LC-ωPBE-D3(BJ)/SMD//B3LYP-D4 run on the aqueous cleavage of the Si-O bond of Si(OH)3-OB(OH)2 (a cluster model of borosilicate glass) by H3PO4 with H3O⁺, 3 further explicit waters, etchant at 1 mol/L, its parts already together, associative path (remark: this method missed its lab check; the change with temperature is unreliable) finished: log10 of the Eyring rate per bond in s⁻¹ (80 °C, 1 mol/L of preassociated etchant) = 1.2, log10 of the Eyring rate per bond in s⁻¹ (160 °C, 1 mol/L of preassociated etchant) = 1.0
LAK on r²SCAN geometries run on a-InGaZnO (In:Ga:Zn = 1:3:2), O atom (bonded to 3 Ga; 2.64 Å from the defect) at interstitial H (charge +1; as a hydroxyl; nearest metals Zn at 2.3 Å, Ga at 2.3 Å, Zn at 2.8 Å, Ga at 2.9 Å and Ga at 3.0 Å) (remark: such values missed their lab check; a learned potential made the glass; includes a lasting rearrangement of the glass) finished: quadrupole coupling C_Q of ¹⁷O = 3.40 MHz
r²SCAN with semicore states run on a-InGaZnO (In:Ga:Zn = 3:1:1), O atom (bonded to 2 In and 2 Zn at 1.98 to 2.13 Å), defect-free, quenched sample 5 (remark: such values missed their lab check; a learned potential made the glass) finished: quadrupole coupling C_Q of ¹⁷O = -1.84 MHz
r2SCAN run on Cl_O in amorphous Ga-Zn oxide (Ga:Zn = 1:1) (remark: a learned potential made the glass; not checked against measurements; some of its traps are shallow in r2SCAN, and may ionise in a larger cell) finished: standard deviation over sites of the transition level (+1/-1) = 0.21 eV
r2SCAN run on a-InGaZnO (In:Ga:Zn = 5:1:6), O atom (bonded to 4 Zn; 3.88 Å from the defect) at interstitial H (charge +1; as a hydroxyl; nearest metals Zn at 2.4 Å, Ga at 2.5 Å, In at 2.7 Å, In at 2.7 Å and In at 3.0 Å) (remark: such values missed their lab check; a learned potential made the glass; includes a lasting rearrangement of the glass) finished: quadrupole coupling C_Q of ¹⁷O = 2.58 MHz, field-gradient asymmetry η = 0.40
G0W0@ωB97X-D3(BJ)//ωB97X-D3(BJ) run on gaseous SiCl3(OPh), name: trichloro(phenoxy)silane finished: binding energy of occupied level 7 (counted from the highest, with levels of like energy grouped) = 12.9 eV, binding energy of occupied level 8 (counted from the highest, with levels of like energy grouped) = 12.9 eV, binding energy of occupied level 9 (counted from the highest, with levels of like energy grouped) = 12.9 eV, binding energy of occupied level 10 (counted from the highest, with levels of like energy grouped) = 13.2 eV, binding energy of occupied level 11 (counted from the highest, with levels of like energy grouped) = 13.2 eV, binding energy of occupied level 12 (counted from the highest, with levels of like energy grouped) = 14.4 eV
LAK on r²SCAN geometries run on sulfur-doped c-BN (F-43m) (S on 3.12% of N sites, 2.7×10²¹ S atoms per cm³), periodic array of neutral dopants, at the undoped r2SCAN lattice, no spin-orbit coupling (remark: not checked against measurements) finished: Fermi level above the conduction band edge = 0.676 eV
r²SCAN+rVV10 run on tetragonal (P4mm) PbZr0.5Ti0.5O3(001) sandwiched between short-circuited Cr(001) electrodes, 16 cation planes thick, ending in (Zr,Ti)O2 below and PbO above, ordered alloy, bcc Cr strained to fit the film, abrupt single-domain model, polarized toward the top interface (remark: the same calculation in HSE06 missed its lab check; sensitive to spin) finished: electron barrier (interface that the polarization points away from) = 0.52 eV, electron barrier (interface that the polarization points toward) = 0.36 eV, hole barrier (interface that the polarization points away from) = 2.29 eV, hole barrier (interface that the polarization points toward) = 2.45 eV
optB88-vdW//rev-vdW-DF2 run on Rh(CH2CHCH2)3* → Rh(CH2CHCH2)2(CH2CHCH)* + H* on Rh(211) already carrying 7.9 × 10¹⁴ NH/cm², 1.78 nm² cell (remark: the same calculation in rev-vdW-DF2 missed its lab check on clean surfaces' barriers; an adsorbed state may be short-lived; the layer rearranges into a higher form than its reference, and a lower one may exist; the barrier may be too low, as DFT didn't follow the whole path) finished: activation barrier from the adsorbed reactant = 1.28 eV
HSE06 run on interstitial O atom in the vicinity of the a-HfO2/a-In2O3 interface, 2.5 Å into the amorphous HfO2 from interface 1, bonded to 2 Hf + 1 O at charge +2, bonded to 3 Hf at charge -2 (remark: one site in one model; a metastable level; the defect moves or rebonds away from this site; this method missed its lab check; includes rebonding) finished: mass-weighted displacement ΔQ between the charge states (0/-1) = 17.4 amu^½ Å
r2SCAN run on alpha-Al2O3 (R-3c), C on O's site next to Mg on Al's site, in its lowest form at each charge (remark: not checked against measurements) finished: relaxation volume (charge +1, Fermi level at the valence band top) = 8.6 Å³, relaxation volume (charge +1, Fermi level at the conduction band bottom) = 16.5 Å³, slope of the formation energy with tensile biaxial strain in the (001) plane (charge +1, Fermi level at the valence band top) = -222 meV/%, slope of the formation energy with tensile strain under uniaxial stress along [100] (charge +1, Fermi level at the valence band top, minimum over orientations) = -178 meV/%, slope of the formation energy with tensile strain under uniaxial stress along [100] (charge +1, Fermi level at the valence band top, maximum over orientations) = -27 meV/%
r²SCAN+rVV10//rev-vdW-DF2 run on the reaction Sc(MeCp)3* → Sc(MeCp)2* + (MeCp)* on Al/Sc-terminated Al3Sc(111) precovered with 2.0 (MeCp) per nm², 2.03 nm² cell (remark: the same calculation in rev-vdW-DF2 missed its lab check on clean surfaces' barriers; the barrier may be too high, as the path starts above the reactants' lowest state; the surface itself rearranges; the layer rearranges into a higher form than its reference, and a lower one may exist; any barrier to entering the layer is left out; no saddle, and the path may rise further) finished: energy of the proposed path's top relative to the gas-phase reactant = -0.58 eV
r2SCAN run on H impurity in a Σ3 [1-10](112) symmetric tilt boundary of FCC Ir, interstitial, 5.52 solute atoms per nm² finished: shortest H-Ir distance = 1.76 Å, Bader charge of the H solute = -0.10 e, expansion normal to the boundary, relative to the clean one = 0.11 Å
HISS run on SiO2 on Si(001), Si dangling bond (backed by three Si, a centre of the Pb family) near the interface, 0.9 Å into the Si from interface 1, total charge -1, reaction: Si-H + H in a bond of the channel → bare Si + H2 (remark: one path at one site in one model; the bonds that change differ from those named; the same calculation in HSE06 missed its lab check) finished: reverse barrier = 0.65 eV
r²SCAN+rVV10 run on MgSiO3 in the amorphous state, reaction Si-O + H2 → Si-H + H-O of one molecule with one Si-O bond, at one 1.62 Å bond picked for a low product, with the attacked Si bonded to 4 O, and the leaving O to 1 Si and 2 Mg at angles of 91° and 170° to the bond (remark: a learned potential made the glass; other bonds change too) finished: zero-point correction to the energy of the molecule beside the bond before it reacts (relative to the free gas and the empty glass) = 0.20 eV, zero-point correction to the transition-state energy (relative to the free gas and the empty glass) = 0.12 eV, zero-point correction to the reaction energy (from the free gas and the empty glass) = 0.25 eV
r2SCAN run on lithium niobium oxide LiNbO3 (R3c), (10-10) slab, LiNbO3-type structure, 13.3 Å slab, relaxed in the 1×1 cell, cut between atomic planes 1.13 Å apart, with O outermost on both sides, on one of the slab's two faces, for the outermost O atom (remark: a lower magnetic state may have been missed; a lower structure may be missing; may depend on the slab's thickness) finished: outward displacement from the bulk site (the lower of its 2 distinct values) = 0.80 Å, outward displacement from the bulk site (the higher of its 2 distinct values) = 0.86 Å, lateral displacement from the bulk site (the lower of its 2 distinct values) = 1.20 Å, lateral displacement from the bulk site (the higher of its 2 distinct values) = 1.50 Å, Bader charge (the lower of its 2 distinct values) = -1.10 e, Bader charge (the higher of its 2 distinct values) = -1.08 e
r2SCAN run on amorphous oxide of In and Ga in the atomic ratio 1:1, In atom (with a share of the trapped electrons; neighbours O at 2.14, 2.18, 2.20 and 2.51 Å; nearest metal Ga at 2.67 Å; 1.65 Å from the defect) at an O vacancy (charge 0; the missing O was bonded to 1 In and 2 Ga; nearest metals Ga at 1.5 Å, In at 1.6 Å, Ga at 2.6 Å, Ga at 3.3 Å and In at 3.4 Å) (remark: not checked against measurements; a learned potential made the glass; with the core hole its sign may differ) finished: initial-state In 1s binding-energy shift (relative to its element's mean in the defect-free film) = 0.47 eV, initial-state In 1s binding-energy shift (relative to the same atom without the defect) = 0.28 eV
RPBE on r²SCAN geometries run on iridium oxide IrO2 (P42/mnm), Be solute, rich limits set by the pure elements or spontaneous vacancies, ignoring other compounds (remark: the same calculation in r2SCAN missed its lab check; this route is in doubt) finished: equilibrium activation energy of diffusion by Ir vacancies, from its most stable site (Ir-rich) = 5.40 eV, equilibrium activation energy of diffusion by Ir vacancies, from its most stable site (O-rich) = 3.58 eV
HSE06 run on 4H-SiC, defect pair of Mg incorporated on the Si sublattice and an O interstitial (Mg_Si–O_i), 4H polytype, charge -1, spin 1/2, on the quasi-cubic site of Si, about Cs symmetry, nucleus: Mg with 1 O at 1.94 Å and 4 C at 2.05 to 2.34 Å, part of the defect, 2.34 Å from the atom with the most spin (remark: the isotropic part lacks core polarization) finished: principal ²⁵Mg hyperfine value (smallest in size) = 2.03 MHz, principal ²⁵Mg hyperfine value (middle in size) = 3.04 MHz, principal ²⁵Mg hyperfine value (largest in size) = 3.08 MHz
HSE06 run on interstitial O in amorphous In-Ga-Zn oxide (In:Ga:Zn = 1:1:4), at a site where it rests at charge 0 as a peroxide ion, with O bonded to Zn at 2.00 Å, In at 2.20 Å, and O bonded to Zn at 1.97 Å, Zn at 1.99 Å, Fermi level at the conduction band minimum, against ½O2 (remark: a learned potential made the glass; not checked against measurements, and a related check on crystals missed; a single hole may be bound too weakly; one site in one model; includes a lasting rearrangement of the glass; a lower form of another sort isn't counted) finished: formation energy (charge -1) = 0.07 eV
TASK on r²SCAN geometries run on rhombohedral (R3m) InGaZnO4 in which 6.25% of the In is replaced by Nb ([Nb] = 7.7×10²⁰ cm⁻³), crystal with Ga and Zn in separate layers, periodic array of neutral dopants, at the undoped r2SCAN lattice, site symmetry 3m, no spin-orbit coupling (remark: the same calculation in HSE06 missed its lab check; another form is close in energy, and other methods may prefer it; dopant states pin the Fermi level, so the carrier count is an estimate) finished: rise of the absorption edge (undoped host with as many electrons in rigid bands) = 0.830 eV, optical effective mass (undoped host with as many electrons in rigid bands) = 0.385 m_e, unscreened plasma energy (undoped host with as many electrons in rigid bands) = 1.50 eV
r²SCAN on HSE06 geometries run on α-quartz GeO2 (P3121), N on O's site next to Y on Ge's site, charge 0, spin 1, about C1 symmetry, nucleus: Y with 5 O at 2.04 to 2.84 Å and 1 N at 2.56 Å, part of the defect, 2.56 Å from the atom with the most spin (remark: the isotropic part lacks core polarization) finished: isotropic ⁸⁹Y hyperfine coupling a = 1.37 MHz, axial ⁸⁹Y hyperfine coupling b (A∥ = a + 2b) = -0.18 MHz
r²SCAN+rVV10 run on polar o-ZrO2 with 6.25% of the cations replaced by Sn, (111) film at +2% biaxial strain, one quasi-random Zr30Sn2O64 cell, single domain, axis 1 the long one and 3 along the polarization as counted from fluorite (remark: not checked against measurements) finished: piezoelectric constant d33,f of a clamped film (along its normal) = -1.61 pm/V
LC-ωPBE-D3(BJ)/SMD//B3LYP-D4 run on aqueous oxidation of the Ge-Ge bond of Ge(OGeH3)(GeH3)2-GeH3 (a cluster model of germanium under its native oxide) by H2O2, 3 further explicit waters, etchant at 1 mol/L, one-step oxidation (remark: this method missed its lab check; ωB97M-V's barriers for Ge and SiGe are far above those from measured etch rates) finished: Gibbs energy barrier at 25 °C (largest rise from the reactants or any minimum reached first) = 172.0 kJ/mol, log10 of the Eyring rate per bond in s⁻¹ (25 °C, 1 mol/L of etchant) = -17.3